{"compound": "gallium substituting for hafnium near the interface of amorphous HfO2 on amorphous InGa3Zn2O8", "system": "5.8 Å deep in the a-HfO2 layer measured from interface 2, bonded to 7 O", "method": "DFT-r2SCAN", "remark": "one site in one model; includes a wider rearrangement of the stack; involves a charge at which the stack's own anions bond to each other; the same calculation in HSE06 missed its lab check", "U_eff = E(q+1) + E(q−1) − 2E(q) at q = 0 [eV]": -1.12}
{"compound": "α-cristobalite SiO2(101) with 4.9 single silanols per nm²", "system": "V atom (in ClH2NOV; bonded to O, N and Cl, and to O of the surface) of the adsorbed product of the step O-VOCl2* + NH3 → O-VOCl(NH2)* + HCl (earlier: VOCl3 binds at O-H and loses Cl as HCl), coverage 0.61 per nm²", "method": "r²SCAN on r²SCAN+rVV10 geometries", "remark": "the product may have lower forms; less sure, as electrons probably drifted into a level that the hole pulls down", "QTAIM charge of V in the presence of the core hole, including the hole's charge [e]": 1.78, "gain in QTAIM electron population of the adsorbate due to the core hole (exaggerates the charge transfer)": 0.42}
{"compound": "amorphous InGaZnO4 of low density (5.53 g/cm³)", "system": "In atom (neighbours O at 2.09, 2.15, 2.18, 2.20, 2.25 and 2.26 Å; nearest metal Ga at 2.79 Å; 4.91 Å from the defect) at an O vacancy with one H 2.4 Å away (charge 0; as H on metal; the missing O was bonded to 2 In and 1 Zn; the metals nearest to the vacant site are In at 1.9 Å, In at 2.3 Å, Zn at 2.4 Å, In at 3.2 Å and Zn at 3.3 Å)", "method": "LAK on r²SCAN geometries", "remark": "a learned potential made the glass; this form is never the stable one in HSE06", "site-projected s spin magnetisation (PAW sphere) [electrons]": 0.002, "α minus β p-electron population in the atom's PAW sphere [electrons]": 0.000, "d-orbital spin population in the atom's PAW sphere [electrons]": 0.001}
{"compound": "clean (100) surface of MgO", "system": "C atom (bonded to 3 F and C; C-F 1.32 to 1.37 Å, C-C 1.54 Å) of intact adsorbed hexafluoroacetylacetone (enol), surface coverage 0.71 nm⁻²", "method": "r²SCAN ΔSCF on r²SCAN+rVV10 geometries", "remark": "not checked against measurements; at best metastable, as a reacted form is lower; a bond of the surface opens", "initial-state part of the C 1s shift (relative to C bonded to 3 F and C in gaseous Hhfac, 1.32, 1.34, 1.35 and 1.54 Å from its heavy neighbours) [eV]": -0.86}
{"compound": "amorphous oxide with a metal composition of In:Ga:Zn = 2:3:1", "system": "O atom (bonded to 3 Ga; 3.87 Å from the defect) at interstitial H (charge -1; as a hydroxyl; nearest metals Ga at 2.3 Å, Zn at 2.5 Å, Zn at 2.8 Å, Ga at 2.9 Å and In at 2.9 Å)", "method": "LAK on r²SCAN geometries", "remark": "such values missed their lab check; a learned potential made the glass; it may ionize in a larger cell; metals trap two of the electrons, and in HSE06 such forms are almost never as stable as charge +1", "NQCC C_Q for ¹⁷O [MHz]": 5.55}
{"compound": "dissociation step H2(ad) → 2 H(ad) on tetragonal WSi2(112) with Si termination and 9.6 × 10¹⁴ preadsorbed H atoms per cm²", "system": "in-plane cell area 1.24 nm²", "method": "harmonic transition-state theory on r²SCAN+rVV10//rev-vdW-DF2", "remark": "the same calculation in rev-vdW-DF2 missed its lab check on clean surfaces' barriers; the layer rearranges into a higher form than its reference, and a lower one may exist", "300 °C reverse rate constant per site at unit coverages, log10(k/s⁻¹)": 0.6}
{"compound": "ordered Hf0.5Zr0.5O2", "space_group": "Pc", "system": "C incorporated on the O sublattice, 2Hf+2Zr-coordinated O site (mean 2.19 Å), net spin polarization 0 μB in the +2 charge state and 1 μB in the +1 charge state, +1 state taken in its metastable configuration", "method": "DFT-r2SCAN", "remark": "it has rearranged away from the named sites; one charge is never the lowest (negative U); such energies were too low in their lab check", "E_abs for electron photoemission to the conduction band from q = +1 (vertical) [eV]": 1.91}
{"compound": "2H-MoS2 (space group P63/mmc) with Os replacing 4.17% of the Mo atoms (7.7×10²⁰ cm⁻³)", "system": "layered bulk, q = 0 dopants in a periodic supercell, cell fixed at the host r2SCAN+rVV10 lattice, dopant site mm2, spin-orbit coupling not included", "method": "HSE06 on r²SCAN+rVV10 geometries", "remark": "not checked against measurements; one dopant per cell can't show mixed charge states", "no. of free carriers per dopant (host conduction or valence band)": 0.00}
{"compound": "amorphous In-Ga-Zn oxide (In:Ga:Zn = 5:1:6)", "system": "Zn atom (bonded to 4 O; 3.70 Å from the defect) at interstitial H (charge -1; as a hydroxyl; nearest metals Zn at 2.4 Å, Zn at 2.4 Å, In at 2.6 Å, In at 2.7 Å and Ga at 3.1 Å)", "method": "DFT-r2SCAN", "remark": "such values missed their lab check; a learned potential made the glass; it may ionize in a larger cell; metals trap two of the electrons, and in HSE06 such forms are almost never as stable as charge +1", "C_Q(⁶⁷Zn) [MHz]": 18.4, "quadrupole asymmetry parameter η": 0.64}
{"compound": "NH2 adsorbed on Ir(211) precovered with 1.6 (Cp) per nm²", "system": "1.82 nm² cell", "method": "r²SCAN+rVV10//rev-vdW-DF2", "remark": "the same calculation in rev-vdW-DF2 missed its lab check on clean surfaces", "formation energy referenced to gas-phase NH3 and H2 [eV]": -1.23}
{"compound": "α-In2Se3-structured AlGaSe2Te monolayer ordered Se-Al-Te-Ga-Se from its bottom face", "system": "polar start, lower cation fourfold and upper cation sixfold coordinated, relaxed", "method": "HSE06 on r²SCAN+rVV10 geometries", "remark": "not checked against measurements; the polar form is unstable; another form is lower than the polar one", "vertical electric polarisation P_2D (upwards taken as positive) [pC/m]": -11.94, "vacuum-to-vacuum electrostatic potential step (top minus bottom) [V]": -1.348}
{"compound": "amorphous In-Zn-O with In:Zn = 1:5", "system": "O atom (bonded to 2 In and 2 Zn; 3.25 Å from the defect) at an O vacancy with one H 2.2 Å away (charge -1; as H on metal; the missing O was bonded to 4 Zn; the metals nearest to the vacant site are Zn at 1.6 Å, Zn at 1.6 Å, Zn at 1.9 Å, Zn at 2.3 Å and Zn at 3.4 Å)", "method": "HSE06 on r²SCAN geometries", "remark": "such values missed their lab check; a learned potential made the glass; it may ionize in a larger cell; metals trap two of the electrons, and in HSE06 such forms are almost never as stable as charge +1", "NQCC C_Q for ¹⁷O [MHz]": 2.96}